{"formula": "cerium tin sulfide Ce2SnS5", "sg": "Pbam, No. 55", "case": "U: 5, valence: 3", "xc": "r²SCAN+U, with Ce³⁺ and U = 5 eV", "band gap with the 4f electrons by r2SCAN+U [eV]": 0.10}